Compound & Space group & Case & expt. & Method & Remark & Result \\
\hline
TiHf2NbO8 & Cmmm & +2.4% biaxial strain in the (001) plane, other dimensions held & - & PBEsol & - & net spin moment 0.08 μ_B/atom \\
TaIr2WO8 & Cmm2, No. 35 & - & - & r2SCAN & - & density of states N(E) averaged over approximately EF ± 0.4 eV 0.240 states/eV per atom \\
Pt4Au3Ag2Sn3 & P-3m1, No. 164 & - & - & PBEsol & - & unit-cell parameter a 4.586 angstrom; c-axis lattice parameter 11.46 angstrom; ρ 15.45 g/cm3; mean nearest-neighbor separation 2.753 angstrom; shortest Au nearest-neighbour distance 2.742 angstrom; distance from Au to its farthest first-shell neighbor 3.305 angstrom \\
BeZnS2 & R3m, No. 160 & - & - & GW (G₀W₀@PBE) & - & computed E_gap 4.04 eV \\
NbV2MoO6 & R3, No. 146 & - & - & PW91 & doubtful & density of states N(E) averaged over approximately EF ± 0.2 eV 0.484 states/eV per atom; near-EF spin polarization -10.19 %; highest spin magnetic moment among all atomic sites 1.495 μB \\
rock-salt RbBr & - & - & a = 6.85 Å, density = 3.359 g/cm³ (rock salt, single crystal, 295 K, X-ray density) & PBEsol & - & unit-cell parameter a 6.847 angstrom; ρ 3.421 g/cm3; mean nearest-neighbor separation 3.424 angstrom \\
AuCu3Sn4 & C2 & - & - & PET-MAD-S 1.6 (machine-learned potential) & - & formation enthalpy -0.02 eV atom⁻¹ \\
SnTi3O8 & Cmmm, No. 65 & - & - & SevenNet-l3i5 (machine-learned potential) & - & mean atomic volume 11.2 Å³ per atom \\